First-principles data

DFT-HSE06 gives trigonal CNSi2Zr4 in P-3m1 a lowest Γ-point phonon frequency excluding acoustic modes (imaginary reported as negative) of 88.03 1/cm.
PET-MAD-S 1.6+D3(BJ) (machine-learned potential) predicts that triclinic C28H24N2O4S4 in P-1 (2 GPa) has a lowest Γ-point phonon frequency excluding acoustic modes (imaginary reported as negative) of 56.95 1/cm.
DFT-HSE06 predicts that orthorhombic ordered Ta0.5Nb0.5Pd2 in Cmmm has a lowest Γ-point phonon frequency excluding acoustic modes (imaginary reported as negative) of 31.65 1/cm.
SevenNet-l3i5 (machine-learned potential) gives quadruple perovskite Cr4Cu3O12Y a lowest Γ-point phonon frequency excluding acoustic modes (imaginary reported as negative) of 100.2 1/cm.
SevenNet-0 (machine-learned potential) predicts that orthorhombic In2Ir2MgNiTi3 in Amm2 has a lowest Γ-point phonon frequency excluding acoustic modes (imaginary reported as negative) of 53.65 1/cm.
SevenNet-l3i5 (machine-learned potential) gives Co2Ti3O8 in C2/m a lowest Γ-point phonon frequency excluding acoustic modes (imaginary reported as negative) of 21.75 1/cm.
SevenNet-l3i5 (machine-learned potential) gives tetragonal InMgPSn in P4mm a lowest Γ-point phonon frequency excluding acoustic modes (imaginary reported as negative) of 36.90 1/cm.
SevenNet-l3i5 (machine-learned potential) predicts that IrAg7 in Fm-3m has a lowest Γ-point phonon frequency excluding acoustic modes (imaginary reported as negative) of 64.81 1/cm.